Calculated properties

Pm-3m BaZrO3(100) on F-43m BeTe(110) by r2SCAN+rVV10 → work of separation 0.297 J/m^2, closest atomic contact across the interface 3.28 Å, interfacial dipole energy 0.175 eV
Fm-3m NaBr(100) on I-42d AgInSe2(101), fit 2 by r2SCAN+rVV10 → work of separation 0.196 J/m^2, closest atomic contact across the interface 2.86 Å, interfacial dipole energy -0.833 eV
cubic CeO$_{2}$(110)/cubic GaP(110) stack by r2SCAN+rVV10 → work of separation 1.47 J/m^2, closest atomic contact across the interface 1.91 Å, interfacial dipole energy -2.20 eV
cubic HfN(100)/tetragonal HfH$_{2}$(112) stack by r2SCAN+rVV10 → work of separation 2.67 J/m^2, closest atomic contact across the interface 2.12 Å, contact potential difference V$_{CPD}$ -1.18 eV
orthorhombic Ca$_{3}$SiO(110)/trigonal Pd$_{3}$P$_{2}$S$_{8}$(0001) stack by r2SCAN+rVV10 → work of separation 2.00 J/m^2, closest atomic contact across the interface 2.17 Å, interfacial dipole energy -2.21 eV
fcc Al(100)/cubic HfO$_{2}$(110) stack, fit 4 by r2SCAN+rVV10 (remark: this method failed a lab check: work of separation) → work of separation 1.23 J/m^2
rhombohedral Sb(01-15)/tetragonal BaSrTi$_{2}$O$_{6}$(110) [perovskite (100)] stack by r2SCAN+rVV10 (remark: this method failed a lab check: work of separation) → work of separation 0.375 J/m^2
hexagonal WC(10-11)/trigonal MgO$_{2}$H$_{2}$(0001) stack by r2SCAN+rVV10 (remark: this method failed a lab check: work of separation) → work of separation 0.782 J/m^2
P63/mmc Nb2AlC(0001) on P63mc AlN(11-20), fit 3 by r2SCAN+rVV10 (remark: this method failed a lab check: work of separation) → work of separation 2.87 J/m^2
hexagonal Tm(10-10)/cubic PtP$_{2}$(100) stack by r2SCAN+rVV10 (remark: this method failed a lab check: work of separation) → work of separation 4.04 J/m^2
Fm-3m Pt(111) on Cmc21 MoP2(111) by r2SCAN+rVV10 → work of separation 3.76 J/m^2, closest atomic contact across the interface 2.24 Å, contact potential difference V$_{CPD}$ 0.970 eV
fcc Rh(100)/cubic TiIr$_{3}$(100) stack, fit 2 by r2SCAN+rVV10 → work of separation 6.89 J/m^2, closest atomic contact across the interface 2.69 Å, contact potential difference V$_{CPD}$ 0.0308 eV
Ir(001) on LaScO3(001) (orthorhombic perovskite structure) by r2SCAN+rVV10 (remark: this method failed a lab check: a work of adhesion's change between two substrates) → work of separation 2.23 J/m^2, adhesion work (no more than twice the surface energy of the metal) 2.23 J/m^2, Young's contact angle 112 degrees
4H SiC(10-10)/hexagonal AlN(10-10) stack, fit 2 by r2SCAN+rVV10 → work of separation 2.73 J/m^2, closest atomic contact across the interface 1.79 Å, interfacial dipole energy 0.250 eV
hexagonal Zr$_{5}$Al$_{3}$C(10-10)/hexagonal WN(10-12) stack by r2SCAN+rVV10 → work of separation 4.02 J/m^2, closest atomic contact across the interface 2.17 Å, contact potential difference V$_{CPD}$ 0.278 eV
hexagonal Zr(10-10)/trigonal ZrTe$_{2}$(0001) stack, fit 2 by r2SCAN+rVV10 → work of separation 1.90 J/m^2, closest atomic contact across the interface 2.80 Å, contact potential difference V$_{CPD}$ -1.33 eV